{"compound": "Ba1 Bi2 Ti2", "space_group": "I4/mmm", "method": "DFT-PBEsol", "ΔHf [eV/atom]": -0.40}
{"compound": "BaFe2GeSe6", "space_group": "C2/c", "method": "DFT-r2SCAN", "ΔHf [eV/atom]": -0.74}
{"compound": "Cs3PrN2", "space_group": "Pbcn", "system": "no spin", "method": "DFT-r2SCAN", "ΔHf [eV/atom]": -0.13}
{"compound": "Co1 Nb1", "space_group": "Pnma", "method": "DFT-r2SCAN", "ΔHf [eV/atom]": -0.06}